Simulation summary

Calculations on AlGaCO (R3m, #160) (at 20 gigapascals) with RPBE yield a lowest optical phonon at the zone centre (negative if imaginary) of 142.4 cm⁻¹.
Calculations on Li7Fe4VO12 (C2) with DFT (r2SCAN) yield a magnetic moment of 0.00 μB per atom.
Calculations on Mg2CuCd (Fm-3m) with DFT-LDA yield a volume of 16.9 Å³ per atom.
With DFT (PBEsol), we obtain for ScGaN2 (P3m1) a lowest optical phonon at the zone centre (negative if imaginary) of 145.9 cm⁻¹.
With DFT (PBEsol), we obtain for CdZnMo2O8 (P2) (+0.8% biaxial strain in the (100) plane) (remark: doubtful) a hole mass (harmonic mean over directions) of 1.109 m_e.
Calculations on BaSrTa₂O₆ (P4/mmm, #123) with PET-OMat-S (machine-learned potential) (remark: without LO-TO splitting) yield a highest zone-center phonon of 643 cm⁻¹.
Calculations on lanthanum copper oxysulfide (P4/nmm, #129) (+1% isotropic strain within the (001) plane) with DFT (PBEsol) yield a lowest optical phonon at the zone centre (negative if imaginary) of 68.61 cm⁻¹, a mean electronic relative permittivity of 7.657 and a long-wavelength refractive index (mean over directions) of 2.767.
With MACE-MPA-0 (machine-learned potential), we obtain for cubic barium zirconium oxide (Pm3̄m, #221) (uniaxially strained by -2% along [111]) an energy relative to the unstrained cell of 3.896 meV/atom and a uniaxial stress, positive in tension of -4.071 GPa.